DFT results

| formula | system | method | remark | r(N–Al) for the newly formed bond, product [Å] |
|---|---|---|---|---|
| fluorine-passivated α-Al2O3(0001) with 15.3 fluorine atoms per nm² | ligand transfer F* + Ga(NMe2)3 → NMe2* + GaF(NMe2)2, which hands NMe2 to a top Al atom (originally bonded to 3 O and 3 F), lateral cell area of 1.37 nm² | r2SCAN+rVV10 | a surface atom is also pulled from its site; the product has a lower form | 1.74 |